- orthorhombic TiNbGe2 in Cmmm: WC computed band gap 0.00 eV
- tetragonal Mg2SnSiN4 in I-4, neutral Si_Sn, 32-atom cell, from the pure elements: DFT-PBE formation enthalpy -2.79 eV
- tetragonal CeRh2P2 in P4/nmm, (100) face, 8.2 Å film: DFT-PBEsol density of states within about 0.2 eV of the Fermi energy 1.184 states/eV per atom
- monoclinic TaSnTe4 in P2/m, two-dimensional crystal, 1 layer: rVV10 cleaving energy 0.43 J m-2
- CdI2-type FeBr2, two-dimensional crystal, 2 layers: DFT (LDA) net magnetization 1.33 μB/atom
- AlGaB2As4 in P-42m: DFT-PBEsol average volume per atom 17.9 Å³/atom
- α-SnO in P4/nmm, two-dimensional crystal, 3 layers: DFT (LDA) cleaving energy 0.50 J m-2
- monoclinic In4GaP4As in Cm, (010) face, 4.1 Å film: PET-OMat-S+D3(BJ) (machine-learned potential) surface formation energy 0.66 J m-2
- LiBiHfTiO6 in R3: DFT-PBEsol E_f -2.61 eV atom⁻¹
- wurtzite InP in P6_3mc, (10-10) face, 14.6 Å film: revPBE+D3(BJ) E_vac − E_CBM 4.05 eV; vs measured: InP (F-43m): electron affinity = 4.35 eV
- orthorhombic HfTiSi2 in Pmc2_1, Ta_Ti, 12.5% Ta: DFT (LDA) (remark: doubtful: the average over energy may be far from the value at the Fermi level itself, and can even change the other way) density of states within about 0.4 eV of the Fermi energy 0.367 states/eV per atom
- CaPd2Si2 in I4/mmm, (100) surface, 4.2 Å film: DFT (LDA) (remark: doubtful) density of states within about 0.2 eV of the Fermi energy 0.667 states/eV per atom
- rhombohedral Ge4Si3C in R3m, neutral V_Ge (site 4 of 4), 32-atom cell: DFT-r2SCAN density of states within about 0.4 eV of the Fermi energy 0.167 states/eV per atom
- trigonal VNbN2 in P3m1, (11-20) face, 7.8 Å film: DFT-PBE surface formation energy 1.35 J m-2
- hexagonal ZrReSi in P-62m: DFT-r2SCAN (remark: doubtful: it includes the strain energy of another functional's geometry) E_f -0.83 eV atom⁻¹
- trigonal In2GaP3 in P3m1, (11-20) face, 8.1 Å film: GLLB-SC computed band gap 2.43 eV
- rhombohedral SnSiGe2 in R3m: DFT-PBEsol average volume per atom 24.8 Å³/atom
- alpha-BeO, (11-20) face, 8.1 Å film: DFT-PBEsol E_vac − E_CBM 1.32 eV; vs measured: BeO (P63mc): electron affinity = 1.5 eV
- trigonal MoSeTe in P-3m1, neutral F_i, 24-atom cell: rev-vdW-DF2 max. displacement of host atoms 0.186 Å
- hexagonal ZrTi2 in P-6m2, (11-20) face, 9.4 Å film: DFT (LDA) E_vac − E_F 4.38 eV
- InGaN2 in Cm, (010) surface, 10.1 Å film: PET-OMAD-S (machine-learned potential) surface formation energy 1.55 J m-2
- 1T-HfSe2 in P-3m1, Bi_Se, 1 in 18: r²SCAN+D3(BJ) substitution energy E_sub 3.18 eV
- HgZn3S4 in P3m1, (11-20) surface, 9.6 Å film: PBE+D3(BJ) computed lowest direct bandgap 1.721 eV
- rhombohedral Sn3SSe5 in R3, two-dimensional crystal, 2 layers: PBE+D3(BJ) cleaving energy 0.36 J m-2
- monoclinic Ta2PdSe6 in C2/m, two-dimensional crystal, 1 layer: PBE+D3(BJ) avg. NN distance r_NN 2.534 Å, z_max − z_min of the atomic positions 3.942 Å, cell parameter a 3.355 Å, b-axis length 18.82 Å
- trigonal Mg3O2Se in P-3m1, (11-20) face, 9.9 Å film: DFT-PBE computed band gap 0.00 eV
- monoclinic Ru2GaP in P2_1: DFT-PBEsol average volume per atom 13.5 Å³/atom
- Ti2N2O in Cmc21, (010) surface, 9.0 Å film: DFT-PBEsol ionization energy 4.72 eV
- BaTiO3 in Amm2, neutral Ba vacancy, under +2.4% of biaxial strain in the (001) plane, 30-atom cell: RPBE computed gap between the highest occupied and lowest unoccupied levels 0.000 eV
- orthorhombic GeSiO4 in Cmmm, (100) face, 9.1 Å film: DFT-PBEsol E_vac − E_CBM 5.30 eV
- Sn2Se3S, Ga_Sn (next to 6 Se) in a sheet, 1 in 12: DFT-PBE cell parameter a 7.596 Å, z_max − z_min of the atomic positions 3.242 Å, ⟨d⟩ from the doped site to its 6 NNs 2.644 Å, areal strain based on area per atom -1.422 %
- monoclinic Sn5ZnO6 in Pm: PBE+D3(BJ) E_f -1.30 eV atom⁻¹